Computed values

According to ωB97X-D3(BJ), gaseous SnH2(NMe2)2⁺ (doublet, cation of: bis(dimethylamido)dihydridotin) has a Hirshfeld charge of the tin atom of 0.64 e, a charge from Hirshfeld population analysis on each terminal H bound to the central Sn of -0.04 e, a minimum Hirshfeld charge of any NMe2 ligand of -0.01 e, a most positive Hirshfeld fragment charge of a dimethylamido (NMe2) ligand of 0.44 e, a Hirshfeld spin on Sn of 0.02 and a Hirshfeld spin density on each terminal H of the central Sn atom of 0.01.